{"formula": "H/Si(111) at a coverage of one H on every top-layer Si atom", "case": "etch step (*Si)3Si(NH2) + H2O(g) → (*Si)2Si(NH2)(OH) + *SiH (H2O breaking the Si-Si back bond), 1.15 nm² cell", "xc": "r2SCAN+rVV10", "length of the new Si-O bond in the product [Å]": 1.67, "length of the new Si-H bond in the product [Å]": 1.49}
{"formula": "gas-phase dissociation MoMeCl2 → MoCl2 + CH3", "xc": "ωB97M-V//ωB97X-D3(BJ)", "remark": "not checked against measurements", "bond dissociation energy at 0 K [eV]": 2.46}
{"formula": "Ga-doped zinc-blende AlN (33.3% of cations replaced)", "case": "stress-free, one quasi-random Al32Ga16N48 cell", "xc": "HSE06 on r2SCAN+rVV10 geometries", "remark": "not checked against measurements", "highest filled level relative to the wurtzite phase's (aligned at the anions) [eV]": -0.07, "lowest empty level relative to the wurtzite phase's (aligned at the anions) [eV]": -0.31}
{"formula": "gas-phase reaction Ru(dmbd)(CO)3 → Ru(CO)3 + dmbd", "case": "dmbd: 2,3-dimethylbutadiene", "xc": "rev-vdW-DF2//PBE0-D3(BJ)", "remark": "not checked against measurements", "reaction enthalpy at 298 K [kJ/mol]": 266.9}
{"formula": "wurtzite GaN", "sg": "P63mc", "case": "K on Ga's site, charge -2, no free-carrier scattering, 1e20 defects/cm³, averaged over directions", "xc": "r2SCAN + T-matrix and Boltzmann transport", "remark": "this method missed its lab check on dopants that give free carriers; the defect's scattering is probably a little low", "lattice thermal conductivity at 300 K (free paths limited by boundaries to 20 nm) [W/(m K)]": 15.5, "lattice thermal conductivity at 300 K (free paths limited by boundaries to 100 nm) [W/(m K)]": 32.2, "lattice thermal conductivity at 300 K (free paths limited by boundaries to 1000 nm) [W/(m K)]": 55.1}
{"formula": "Ca2Pd2In", "sg": "C2/c", "case": "r2SCAN structure, axes b < c < a", "xc": "PBEsol + Boltzmann transport with a constant relaxation time", "remark": "the same calculation in r2SCAN missed its lab check on Hall coefficients for a constant mean free path; the mean Hall coefficient's sign depends on the scattering that is assumed", "ordinary weak-field Hall coefficient at 295 K (negative if electron-like) (averaged over directions) [×10⁻¹⁰ m³/C]": -3.82}
{"formula": "a-InGaZnO4", "case": "Ga atom (bonded to 5 O; 3.64 Å from the defect) at an O vacancy holding one H (charge +1; as H on metal; the missing O was bonded to 1 In, 1 Ga and 1 Zn; nearest metals Ga at 1.8 Å, Zn at 2.1 Å, In at 2.4 Å, Zn at 3.0 Å and Ga at 3.5 Å)", "xc": "HSE06 on r2SCAN geometries", "remark": "such values missed their lab check; a learned potential made the glass; includes a lasting rearrangement of the glass", "quadrupole coupling C_Q of ⁷¹Ga [MHz]": -13.9}
{"formula": "the aqueous cleavage of the B-O bond of B(OH)2-OSi(OH)3 (a cluster model of borosilicate glass) by acid hydrolysis with H3O⁺", "case": "3 further explicit waters, etchant at 1 mol/L, associative path", "xc": "r2SCAN-D4/SMD//B3LYP-D4", "remark": "this method missed its lab check; probably too high, as the hydronium must stay beside the bond", "Gibbs energy barrier at 25 °C (largest rise from the reactants or any minimum reached first) [kJ/mol]": 69.9, "log10 of the Eyring rate per bond in s⁻¹ (25 °C, 1 mol/L of etchant)": 0.5}
{"formula": "In-Ga-Zn oxide (amorphous, 4:2:3 metal atomic ratio)", "case": "O atom (bonded to 3 In and 1 Zn at 2.02 to 2.20 Å), defect-free, quenched sample 1", "xc": "LAK on r2SCAN geometries", "remark": "such values missed their lab check; a learned potential made the glass; the sign means little, as η is near 1", "quadrupole coupling C_Q of ¹⁷O [MHz]": -2.65}
{"formula": "wurtzite AlN alloyed with Ca and Hf at 16.7% and 16.7% of the cation sites, respectively", "case": "(0001) film at +1% biaxial strain, one quasi-random Al32Ca8Hf8N48 cell", "xc": "r2SCAN+rVV10", "effective coordination number of Al": 3.9, "mean bond length of Al [Å]": 1.917, "effective coordination number of Ca": 4.1, "mean bond length of Ca [Å]": 2.291, "effective coordination number of Hf": 4.0, "mean bond length of Hf [Å]": 2.054}
{"formula": "gaseous BEtCl2", "case": "name: dichloro(ethyl)borane", "xc": "r2SCAN-D4//ωB97X-D3(BJ)", "remark": "not checked against measurements; the ion is at best metastable", "adiabatic electron affinity [eV]": 0.22, "anion vertical detachment energy [eV]": 1.29}
{"formula": "aqueous cleavage of the Si-O bond of Si(OH)3-OAl(OH)3⁻ (a cluster model of a silicate of Al) by water", "case": "3 further explicit waters, in pure water, associative path", "xc": "ωB97M-V/SMD//B3LYP-D4", "remark": "this method missed its lab check; includes the metal's uptake of water; the metal may hold too few waters; forms with a further bridge, which can be much lower, were left out", "electronic energy of the reactant complex relative to the separated reactants [kJ/mol]": -66.7, "electronic energy of the first transition state relative to the separated reactants (Si-O forms and 2 H transfers) [kJ/mol]": 46.6, "electronic energy of the intermediate relative to the separated reactants (adduct) [kJ/mol]": -10.8, "electronic energy of the second transition state relative to the separated reactants (Si-O breaks) [kJ/mol]": -4.3, "electronic energy of the product complex relative to the separated reactants [kJ/mol]": -37.8}
{"formula": "GaMe3/Rh(111) (bare surface)", "case": "coverage 1.01 per nm², reacted: split into GaCH3 (on Rh) and 2 × CH3 (on Rh), 2 Ga-C bonds opened", "xc": "vdW-DF2", "shortest bond from adsorbate Ga to surface Rh [Å]": 2.52}
{"formula": "O(2×1)/Mo(110) with threefold-hollow adsorption at θ_O = 0.5", "case": "C atom (in C4H10Ga; bonded to 2 H, C and Ga; one of 2 alike) of reacted GaEt3 (split into C4H10Ga (on O) and C2H5 (on Mo)), coverage 0.89 per nm²", "xc": "RPBE ΔSCF on r2SCAN+rVV10 geometries", "remark": "its lab check passed, but had no case like this; other products may be lower", "core-level C 1s binding energy (from the Fermi level, calibrated to one measured line) [eV]": 284.07}
{"formula": "ScAl7N8", "sg": "Cm", "case": "C incorporated on the Al sublattice (C_Al), an ordered alloy, on the 2a site with 4 N neighbours at a mean 1.91 Å", "xc": "r2SCAN with HSE06 band edges", "remark": "a charge may not be stable; this method missed its lab check", "lowest stable charge [e]": -3}
{"formula": "CH3CH(CH3)OH on Ru(0001) with preadsorbed ethylbenzene (1.3 molecules/nm²)", "case": "1.59 nm² cell, PhEt: ethylbenzene", "xc": "rev-vdW-DF2", "net Bader charge on the adsorbate [e]": -0.03, "work function change on adsorption [eV]": -0.29, "highest harmonic wavenumber of the adsorbate [cm-1]": 3356}
{"formula": "amorphous Al2O3 with 7.2×10¹⁴ OH/cm²", "case": "reaction O-H* + GaCl3 → O-GaCl2* + HCl at a full inhibitor layer of (dimethylamino)trimethylsilane (bound by SiMe3(NMe2) + H* → SiC3H9* + C2H7N; 2.7 per nm²), less one molecule per cell,, 1.11 nm² cell, gas at 10 Pa", "xc": "transition-state theory on r2SCAN+rVV10", "remark": "not checked against measurements; from a constrained structure, not a true saddle; one patch of a glass that a learned potential made; the slab has a lower form; the true top may be higher; with estimated vibrations", "log10 of the net rate per site in s⁻¹, ignoring competing reactions (150 °C)": -1.6, "log10 of the net rate per site in s⁻¹, ignoring competing reactions (250 °C)": 1.2, "log10 of the net rate per site in s⁻¹, ignoring competing reactions (350 °C)": 3.1}
{"formula": "clean RuAl(110) slab", "case": "surface Ru atom (bonded to 6 Al and 4 Ru, and to Br of the adsorbate; 0.1 Å above the adsorbate-free surface's top heavy atom; one of 2 alike) beside adsorbed atomic Br, coverage 1.00 per nm²", "xc": "r2SCAN+rVV10", "shortest bond length Ru-Al [Å]": 2.57, "longest bond length Ru-Al [Å]": 2.66, "shortest bond length Ru-Ru [Å]": 2.95, "longest bond length Ru-Ru [Å]": 3.05, "bond length Ru-Br (to the adsorbate) [Å]": 2.55}
{"formula": "amorphous indium gallium oxide with an atomic In:Ga ratio of 3:1", "case": "In atom (neighbours O at 2.15, 2.16, 2.18, 2.22, 2.22 and 2.27 Å; nearest metal In at 3.25 Å; 2.56 Å from the defect) at interstitial H (charge +1; as a hydroxyl; nearest metals In at 2.5 Å, In at 2.6 Å, In at 2.8 Å, In at 2.9 Å and In at 2.9 Å)", "xc": "r2SCAN ΔSCF", "remark": "not checked against measurements; a learned potential made the glass; without the cell's charged background, about 0.2 eV higher per unit of positive charge", "core-level In 3d binding-energy shift (relative to its element's mean in the defect-free film) [eV]": 0.25}
{"formula": "unsupported (111) nanosheet comprising 5 cationic layers of orthorhombic Pca21-HfO2", "case": "polar axis c, with 1 × (NH2⁻ added on the positive face and H⁺ added on the negative face) per 45 Å² cell", "xc": "r2SCAN+rVV10", "remark": "not checked against measurements", "polar displacement in the film's middle as a share of the bulk's (along the bulk's direction) [%]": 103, "polar displacement of the cations relative to the anions in the film's middle (in-plane magnitude) [Å]": 0.233, "polar displacement of the cations relative to the anions in the film's middle (toward the positive face) [Å]": 0.180}
{"formula": "complexation reaction [Zr(OH)4(H2O)2] + CH4N2O ⇌ [Zr(CH4N2O)(OH)4(H2O)] + H2O in aqueous medium", "case": "ligand, in any protonation state: urea", "xc": "ωB97M-V/C-PCM//B3LYP-D4 with no outer waters", "remark": "not checked against measurements, and ωB97M-V/SMD's mean absolute error on binding constants is 8.1 log units", "log10 of the equilibrium constant at 25 °C": 2.1}
{"formula": "fluorinated monoclinic ZrO2(-111), with 18.0 F per nm²", "case": "band of the antisymmetric Zr-F stretch of F bonded to three Zr (mixed with the Zr-F stretch of F bonded to two Zr; 3 modes per cell), 1.3 nm² cell", "xc": "r2SCAN+rVV10", "remark": "such values missed their lab check in r2SCAN+rVV10", "harmonic wavenumber of the band's lowest mode [cm-1]": 512, "harmonic wavenumber of the band's highest mode [cm-1]": 521}
{"formula": "intralayer Si interstitial in free-standing monolayer 2H-WS2", "xc": "HSE06", "remark": "the same atoms are lower as another defect; such sites, shapes and spins missed their lab check", "net spin moment (charge -1) [μB]": 1, "distance from the Si atom to its nearest neighbour, S (charge -1) [Å]": 2.13, "Bader charge of the Si atom (charge -1) [e]": 2.25}
{"formula": "the reaction AlH2F* → AlH2* + F* on Al-terminated Al3Ti(110)", "xc": "r2SCAN+rVV10//rev-vdW-DF2", "remark": "this method puts whole depositions too far uphill", "reaction energy (each species adsorbed separately) [eV]": 0.46}
{"formula": "polar orthorhombic (Pca21) Hf0.75Zr0.25O2 with uncompensated vacancies on 6.25% of the O sites", "case": "stress-free, one quasi-random Hf24Zr8O60 cell", "xc": "r2SCAN+rVV10", "remark": "not checked against measurements", "Hill bulk modulus [GPa]": 209, "Hill shear modulus [GPa]": 110}
{"formula": "gaseous ZnEt2(SMe2)", "case": "name: (dimethyl sulfide)diethylzinc", "xc": "B2GP-PLYP-D3(BJ)//ωB97X-D3(BJ)", "remark": "not checked against measurements; more diffuse functions might bind the anion more; the ion is at best metastable; a dipole-bound anion wouldn't show in this basis", "adiabatic electron affinity (the anion is in loosely held pieces) [eV]": -0.55}
{"formula": "α-quartz SiO2", "sg": "P3221", "case": "Hf on Si's site next to interstitial H, charge 0, spin 1/2, about C1 symmetry, nucleus: O with 1 Si at 1.60 Å and 1 Hf at 1.93 Å, 2.43 Å from the atom with the most spin", "xc": "PBEsol on HSE06 geometries", "remark": "this charge is never the stable one", "isotropic ¹⁷O hyperfine coupling a [MHz]": -7.39, "axial ¹⁷O hyperfine coupling b (A∥ = a + 2b) [MHz]": -7.49, "quadrupole coupling eQVzz/h of ¹⁷O [MHz]": -2.57, "net spin on the atom (in its Voronoi cell) [electrons]": 0.043}
{"formula": "4H-carborundum", "case": "Li incorporated on the Si sublattice (Li_Si), 4H polytype, quasi-cubic (k) Si site, neutral, 3 unpaired electrons", "xc": "HSE06", "remark": "from a small supercell, whose images affect the defect strongly", "distance from Li to C (the 3 nearest C) [Å]": 2.06, "stretching force constant between Li and C (the 3 nearest C) [eV/Å²]": 3.1, "distance from Li to C (the 4th nearest C) [Å]": 2.12, "stretching force constant between Li and C (the 4th nearest C) [eV/Å²]": 2.3}
{"formula": "clean Cu(111)", "case": "H2 adsorbed on a full inhibitor layer of pyrrole (bound by pyrrole → C4H4N* + ½ H2; 4.0 per nm²), 1.48 nm² cell", "xc": "rev-vdW-DF2//r2SCAN+rVV10", "remark": "r2SCAN+rVV10 missed its lab check on layers' densities and losses", "molecular adsorption energy (negative if bound) [eV]": -0.07}
{"formula": "m-HfO2(-111), clean surface", "case": "reaction Hf* + 4 Hhfac(g) → Hf vacancy holding 4 H + Hf(hfac)4(g) at a top Hf atom (originally bonded to 6 O), 1.31 nm² cell", "xc": "ωB97M-V//r2SCAN+rVV10", "remark": "r2SCAN+rVV10 missed its lab check on which materials etch", "overall reaction energy per atom removed [eV]": -3.19}
{"formula": "SiH3/ZrSi2(021) adlayer (Si-terminated substrate, axes c < a < b)", "case": "0.92 nm² cell", "xc": "rev-vdW-DF2", "work function (4.4 per nm²) [eV]": 4.23, "mean Bader charge per adsorbate (4.4 per nm²) [e]": -0.19, "work function (5.5 per nm²) [eV]": 4.16, "mean Bader charge per adsorbate (5.5 per nm²) [e]": -0.21, "work function (6.6 per nm²) [eV]": 4.03, "mean Bader charge per adsorbate (6.6 per nm²) [e]": -0.24}
{"formula": "Zr2Al", "sg": "I4/mcm", "xc": "r2SCAN+SOC + Boltzmann transport", "remark": "the same calculation in r2SCAN missed its lab check; the mean free path is too short for Boltzmann transport to be reliable", "phonon-limited resistivity at 295 K (along a) [μΩ cm]": 52.6, "phonon-limited resistivity at 295 K (along c) [μΩ cm]": 31.9, "phonon-limited resistivity at 295 K (averaged over directions) [μΩ cm]": 43.3}